First-principles data

Y6AlSn [P4/mmm], using the Sc6AlSn cell parameters
functional: DFT-HSE06
theoretical band-gap energy: 0.0 eV